We ran RPBE ΔSCF on r2SCAN+rVV10 geometries on a surface Mo atom (bonded to 10 Mo, and to 2 C and Ru of the adsorbate; 0.1 Å below the adsorbate-free surface's top heavy atom) beside intact adsorbed tricarbonyl(1,3-cyclohexadiene)ruthenium on clean Mo(110) surface (coverage 0.89 × 10¹⁴ cm⁻²) (remark: its lab check passed, but had no case like this) and found that its molybdenum 3d5/2 electron binding energy below the Fermi level after calibration against a single experimental peak is 227.48 eV and its Mo 3d5/2 core-level shift with respect to the substrate line is -0.42 eV.